First-principles data

## GdTiGe (I4/mmm)
DFT (r2SCAN) results
shear modulus: 57.0 GPa
Young's modulus: 141 GPa
Poisson ratio: 0.23
density: 7.15 g/cm³
hydrostatic bulk modulus: 88.1 GPa
universal anisotropy index: 0.46

## alpha-hafnium tungstate
DFT (r2SCAN) results
shear modulus: 34.4 GPa
Young's modulus: 92.8 GPa
Poisson ratio: 0.35
density: 5.81 g/cm³
hydrostatic bulk modulus: 103 GPa
universal anisotropy index: 0.19
experimental value: bulk modulus 69 GPa (α, 298 K)

## NiAuGa4 (P4/mmm)
DFT (r2SCAN) results
shear modulus: 36.9 GPa
Young's modulus: 99.4 GPa
Poisson ratio: 0.35
density: 8.86 g/cm³
hydrostatic bulk modulus: 107 GPa
universal anisotropy index: 0.32

## Cu3Ag2Au2 (C2/m)
DFT (r2SCAN) results
shear modulus: 30.2 GPa
Young's modulus: 84.4 GPa
Poisson ratio: 0.40
density: 12.7 g/cm³
hydrostatic bulk modulus: 134 GPa
universal anisotropy index: 2.6

## TiCo6P4 (P-6m2)
DFT (r2SCAN) results
shear modulus: 106 GPa
Young's modulus: 276 GPa
Poisson ratio: 0.30
density: 7.16 g/cm³
hydrostatic bulk modulus: 233 GPa
universal anisotropy index: 0.11

## Sc8RuZn2 (C2/m)
DFT (r2SCAN) results
shear modulus: 32.3 GPa
Young's modulus: 84.5 GPa
Poisson ratio: 0.31
density: 4.27 g/cm³
hydrostatic bulk modulus: 73.6 GPa
universal anisotropy index: 1.2

## SrCaRu2Si2 (P4mm)
DFT (r2SCAN) results
shear modulus: 40.7 GPa
Young's modulus: 97.7 GPa
Poisson ratio: 0.20
density: 4.98 g/cm³
hydrostatic bulk modulus: 38.6 GPa
universal anisotropy index: 3.0

## CaPt4Si2 (P42/mnm)
DFT (r2SCAN) results
shear modulus: 56.6 GPa
Young's modulus: 154 GPa
Poisson ratio: 0.36
density: 12.7 g/cm³
hydrostatic bulk modulus: 183 GPa
universal anisotropy index: 0.25

## LaSc2Pt4Al (R-3m)
DFT (r2SCAN) results
shear modulus: 33.3 GPa
Young's modulus: 90.6 GPa
Poisson ratio: 0.36
density: 11.1 g/cm³
hydrostatic bulk modulus: 103 GPa
universal anisotropy index: 0.52

## Ba3Pd4In4 (Immm)
DFT (r2SCAN) results
shear modulus: 18.6 GPa
Young's modulus: 50.4 GPa
Poisson ratio: 0.36
density: 7.62 g/cm³
hydrostatic bulk modulus: 57.5 GPa
universal anisotropy index: 3.0

## Hf2Ir6B (Fm-3m)
DFT (r2SCAN) results
shear modulus: 162 GPa
Young's modulus: 411 GPa
Poisson ratio: 0.27
density: 19.4 g/cm³
hydrostatic bulk modulus: 300 GPa
universal anisotropy index: 0.03

## MgAu2F12 (C2/c)
DFT (r2SCAN) results
shear modulus: 16.9 GPa
Young's modulus: 42.5 GPa
Poisson ratio: 0.25
density: 5.51 g/cm³
hydrostatic bulk modulus: 27.8 GPa
universal anisotropy index: 0.45